Simulation summary

At the HSE06 level, the (110) face of tetragonal Ca3Ag2Zn (space group P4/mmm, no. 123) (film thickness 5.1 Å) (remark: doubtful: it includes the strain energy of another functional's geometry) shows a surface energy σ of 0.57 J/m².
At the PBEsol level, a neutral Ti-on-Ge antisite in HfTiGe (space group P4/nmm) (24-atom cell) shows an average DOS within approximately ±0.4 eV of the Fermi level of 0.824 states/eV per atom.
At the PBEsol level, VFe2Pd4Pt2 (space group C2/m) (remark: doubtful) shows an average DOS within approximately ±0.4 eV of the Fermi level of 0.766 states/eV per atom, a spin polarization near the Fermi level of -37.94 %, a maximum spin magnetic moment on a single atom of 2.863 μB and an E_mix (ref. VFe2Pd6 and VFe2Pt6, both Fmmm) of -7.928 meV per atom.
According to r²SCAN, the (100) face of tetragonal Na2TlPO4 (space group I-42m, no. 121) (film thickness 5.6 Å) has a surface energy σ of 0.42 J/m².
According to r²SCAN, Zn substituting for Hg in HgF2 (space group Fm-3m) (1 in 16) has a computed largest energy gap near the Fermi level of 1.577 eV and a computed energy gap between occupied and unoccupied states of 1.577 eV.
According to HSE06, the point defect Sc_Nb in Cr3Si-type Nb3Rh (on 1 of 24 sublattice sites) has a ΔE_sub of 0.19 eV.
According to rVV10, monoclinic ZrTi3Te12 (space group Cm, no. 8) has a volume of 29.0 Å³/atom.
At the SevenNet-l3i5 (machine-learned potential) level, tetragonal ZrCr2Al4 (space group I4/mmm, no. 139) shows a volume of 15.1 Å³/atom.
At the r²SCAN level, Hf substituting for Ba in BaLaTi2O5 (space group P4/mmm) (1 in 4) shows a lattice parameter a of 3.944 angstrom, a unit-cell edge length c of 7.713 angstrom, an average bond length at the dopant site (12 nearest neighbors) of 2.600 angstrom and a relative change in mean atomic volume of -1.299 %.
At the vdW-DF2 level, the point defect Cu_Mo in A15 Mo3Sn (on 1 of 24 sublattice sites) shows an average DOS within approximately ±0.4 eV of the Fermi level of 0.699 states/eV per atom.
According to r²SCAN, the (100) face of tetragonal RuRh3 (space group I4/mmm, no. 139) (film thickness 3.8 Å) has an average DOS within approximately ±0.2 eV of the Fermi level of 1.819 states/eV per atom.
At the PBEsol level, a neutral Pt vacancy (next to 8 Pt, 2 V and 2 Zr) in ZrVPt6 (space group P4/mmm) (32-atom cell) shows an average DOS within approximately ±0.4 eV of the Fermi level of 0.744 states/eV per atom, a spin polarization near the Fermi level of 63.14 %, a total spin moment m_s of the cell of 4.834 μB and a maximum spin magnetic moment on a single atom of 1.388 μB.
At the HSE06 level, the point defect N_S (site 1 of 5) in monoclinic HgZn6S5Se2 (space group Cm, no. 8) (on 1 of 15 sublattice sites) shows a ΔE_sub of 3.86 eV.
According to SCAN+rVV10, the (11-20) surface of Sc3Sb2S (space group P-3m1) (7.8 Å film) has a work function Φ of 3.98 eV.
According to PBEsol, the point defect V_Ge× (site 2 of 9) in rhombohedral SnGe9Si6 (space group R3m, no. 160) (vs. pure elements, 48 atoms/cell) (remark: doubtful) has an E_f of 2.51 eV.
At the PBEsol level, orthorhombic Sc2BiSbO8 (space group Immm, no. 71) shows an isotropic aggregate V_P of 6.737 km s⁻¹, a polycrystalline transverse sound velocity of 3.630 km s⁻¹ and an elastic-constant Debye temperature T_D of 522.0 K.
At the PET-OMAD-S (machine-learned potential) level, hexagonal Hf6GaBi2 (space group P-62m, no. 189) shows a G_VRH of 44.93 GPa, a Young's modulus (Voigt–Reuss–Hill average) of 118.5 GPa, a stiffness matrix element C11 of 169.5 GPa, a stiffness matrix element C12 of 80.72 GPa, a stiffness matrix element C13 of 90.81 GPa and a stiffness matrix element C33 of 124.9 GPa.
According to r²SCAN, the point defect O_N in orthorhombic V3AsN (space group Cmcm, no. 63) (on 1 of 6 sublattice sites) has an average DOS within approximately ±0.4 eV of the Fermi level of 0.834 states/eV per atom.
At the PBEsol+SOC level, the point defect Lu_U in cubic UNi4Zn (space group F-43m, no. 216) (on 1 of 4 sublattice sites) shows an average DOS within approximately ±0.4 eV of the Fermi level of 1.049 states/eV per atom.
At the r²SCAN level, the (11-20) face of hexagonal In2PAs (space group P-6m2, no. 187) (film thickness 7.7 Å) shows an average nearest-neighbor distance of 2.700 angstrom, an extent of the slab's atomic coordinates along the surface normal of 7.206 angstrom and a shortest interatomic distance of 2.673 angstrom.
At the PET-OMat-S (machine-learned potential) level, the point defect Ru_Nb in 2H-niobium diselenide (on 1 of 8 sublattice sites) (remark: doubtful: it includes the strain energy of another functional's geometry) shows a ΔE_sub of 0.94 eV.
At the PBEsol level, the point defect F_O (next to 2 Ni and 1 Te) in monoclinic NiTeO4 (space group P2_1/c, no. 14) (on 1 of 24 sublattice sites) (remark: doubtful: the moment doesn't fit the electron count, so bands are partly filled on this k-mesh) shows a computed energy gap between occupied and unoccupied states of 0.000 eV.
According to HSE06, As substituting for Se in BaYAgS2Se (space group Cmcm) (1 in 6) has a computed largest energy gap near the Fermi level of 1.691 eV and a computed energy gap between occupied and unoccupied states of 0.000 eV.
At the PBEsol level, monoclinic LaY6LuSi8 (space group Cm, no. 8) shows a heat of formation of -0.87 eV per atom.